{"compound": "rhombohedral NaVO3", "space_group": "R3c, no. 161", "method": "r²SCAN", "magnetic moment per atom [μB per atom]": 0.0}
{"compound": "V7SbO20", "space_group": "P4/n", "method": "r2SCAN+rVV10", "magnetic moment per atom [μB per atom]": 0.0}